DFT results

Crystal  System  Functional  Remark  Shortest Cl_ads–Al_surf bond distance [Å]  Shortest donor-H-to-acceptor distance in O-H···Cl hydrogen bonds from the surface [Å]  Maximum change in Si–Cl bond length upon adsorption [Å]
SiMe3Cl adsorbed on hydroxylated α-Al2O3(1-102), with 4.1 terminal OH and 4.1 bridging OH per nm²  associative (non-dissociative) adsorption at 0.82 nm⁻²  r2SCAN+rVV10  at best metastable, as a reacted form is lower in r2SCAN+rVV10  2.65  2.41  0.042